Crystal	Symmetry	Case	Method	Remark	Result
monoclinic FeBi2HfO6(010) surface	P2_1/c	12.0 Å film	TM	doubtful: it includes the strain energy of another functional's geometry	surface energy σ 1.01 J m-2
rhombohedral LaAg2Zn	R-3m	-	HSE	doubtful: it includes the strain energy of another functional's geometry	E_f -0.25 eV per atom